{"formula": "tetragonal La₂Ir₄Sb₃As", "sg": "P-4m2, No. 115", "xc": "r2SCAN meta-GGA", "number of 5d electrons per lanthanum atom in filled states": 2.3, "EF-referenced center of mass of the occupied La 5d partial DOS [eV]": -2.70, "number of 4f electrons per lanthanum atom in filled states": 0.2, "EF-referenced center of mass of the occupied La 4f partial DOS [eV]": -1.88, "number of 5d electrons per iridium atom in filled states": 8.1, "EF-referenced center of mass of the occupied Ir 5d partial DOS [eV]": -3.08}
{"formula": "rhombohedral SrMgBiI", "sg": "R-3m, No. 166", "xc": "HSE06 hybrid DFT", "calculated Eg [eV]": 1.9}
{"formula": "BaGe6", "sg": "Cmcm", "xc": "r2SCAN meta-GGA", "worst-axis resistivity scaling figure of merit ρ0 × λ [×10⁻¹⁶ Ω m²]": 97.6}
{"formula": "triclinic CaMoON₂", "sg": "P1, No. 1", "xc": "r2SCAN meta-GGA", "elastic stiffness C11 [GPa]": 282, "elastic stiffness C12 [GPa]": 105, "elastic stiffness C13 [GPa]": 74.9, "elastic stiffness C22 [GPa]": 250, "elastic stiffness C23 [GPa]": 65.3, "elastic stiffness C33 [GPa]": 204}
{"formula": "hexagonal PbAs₂O₆", "sg": "P6₃/mcm, No. 193", "xc": "r2SCAN meta-GGA", "Pb-site Vzz [×10²¹ V/m²]": -17.1, "asymmetry parameter η of the Pb EFG tensor": 0.00, "As-site Vzz [×10²¹ V/m²]": 1.28, "asymmetry parameter η of the As EFG tensor": 0.00, "absolute value of the nuclear quadrupole coupling constant of arsenic [MHz]": 9.66, "frequency of the uppermost As NQR line [MHz]": 4.83}
{"formula": "orthorhombic Zr₃AuZn₃", "sg": "Imm2, No. 44", "xc": "r2SCAN meta-GGA", "Zr 4d projected DOS at the Fermi level (states/eV per Zr atom)": 1.02, "Au 5d projected DOS at the Fermi level (states/eV per Au atom)": 0.10, "Zn 3d projected DOS at the Fermi level (states/eV per Zn atom)": 0.016}
{"formula": "cubic YNi₄Au", "sg": "F-43m, No. 216", "xc": "r2SCAN meta-GGA", "Curie temperature [K]": 139, "mean-field transition temperature TMF [K]": 228, "Weiss temperature θW [K]": 228, "energy span of the magnon dispersion [meV]": 529}
{"formula": "rhombohedral ScAu₄ZnAl₂", "sg": "R-3m, No. 166", "xc": "r2SCAN meta-GGA", "number of 3d electrons per scandium atom in filled states": 1.9, "EF-referenced center of mass of the occupied Sc 3d partial DOS [eV]": -2.33, "number of 5d electrons per gold atom in filled states": 9.6, "EF-referenced center of mass of the occupied Au 5d partial DOS [eV]": -5.42, "number of 3d electrons per zinc atom in filled states": 10, "EF-referenced center of mass of the occupied Zn 3d partial DOS [eV]": -8.04}